Task: estimate the HSE06 ΔSCF on r²SCAN+rVV10 geometries result for a surface Ge atom (bonded to H and 2 Ge, and to N of the adsorbate; level with the adsorbate-free surface's top heavy atom) beside reacted NF3 (split into F2N (on Ge) and F (on Si)) on Si$_{0.5}$Ge$_{0.5}$(100)-(2×1):H with one H per dimer atom (adsorption density 0.82 nm⁻²) (remark: one random arrangement of the alloy; a 3p hole stands in for the 3d one; other products may be lower).
Answer: Ge 3d5/2 BE (vs. E$_{vac}$ of the adsorbate-free surface, one-point calibration to experiment) 34.37 eV and Ge 3d5/2 CLS relative to the substrate component 0.68 eV

Task: estimate the PBEsol ΔSCF on r²SCAN+rVV10 geometries result for bare Ge(111), with adatoms and rest atoms (2×2) (remark: the real surface's full reconstruction is left out; a 3p hole stands in for the 3d one).
Answer: Ge 3d5/2 core ionization energy at an interior site around 4 Å deep (from the vacuum level, calibrated to one experimental peak) 33.86 eV